Simulation summary

At the r2SCAN level, the 197Au Mössbauer resonance in Nb-Pd-Au-Zn compound NbPdAuZn in No. 99 shows a quadrupole splitting (QS) at the Au site of -0.14 mm/s, an EFG V_zz (Au) of -1.34 ×10²¹ V/m² and an EFG asymmetry (Au) of 0.00.

According to r2SCAN, the 197Au Mössbauer resonance in Ca-Y-Pd-Au compound CaYPdAu in No. 38 has a quadrupole splitting (QS) at the Au site of 1.34 mm/s, an EFG V_zz (Au) of 12.6 ×10²¹ V/m² and an EFG asymmetry (Au) of 0.22.

At the r2SCAN level, the 193Ir Mössbauer spectrum of Ba4TiIrO8 in Cmmm shows a quadrupole splitting (QS) at the Ir site of -5.00 mm/s, an EFG V_zz (Ir) of -29.2 ×10²¹ V/m² and an EFG asymmetry (Ir) of 0.84.

At the r2SCAN level, the 197Au Mössbauer spectrum of Fe2PdAu in P4/mmm shows a quadrupole splitting (QS) at the Au site of 0.34 mm/s, an EFG V_zz (Au) of 3.21 ×10²¹ V/m² and an EFG asymmetry (Au) of 0.00.

According to r2SCAN, the 193Ir Mössbauer resonance in CmIr2 in No. 227 has a quadrupole splitting (QS) at the Ir site of -3.56 mm/s, an EFG V_zz (Ir) of -23.1 ×10²¹ V/m² and an EFG asymmetry (Ir) of 0.00.

According to r2SCAN, the 197Au Mössbauer resonance in Ni-Au-Zn compound Ni5AuZn6 in No. 65 has a quadrupole splitting (QS) at the Au site of 1.60 mm/s, an EFG V_zz (Au) of 15.0 ×10²¹ V/m² and an EFG asymmetry (Au) of 0.09.

At the r2SCAN level, the 197Au Mössbauer resonance in Sc-Pd-Au compound Sc4Pd3Au in No. 166 shows a quadrupole splitting (QS) at the Au site of 0.10 mm/s, an EFG V_zz (Au) of 0.97 ×10²¹ V/m² and an EFG asymmetry (Au) of 0.00.

According to r2SCAN, the 193Ir Mössbauer spectrum of MoNi8Ir2 in P-1 has a quadrupole splitting (QS) at the Ir site of -0.87 mm/s, an EFG V_zz (Ir) of -5.41 ×10²¹ V/m² and an EFG asymmetry (Ir) of 0.54.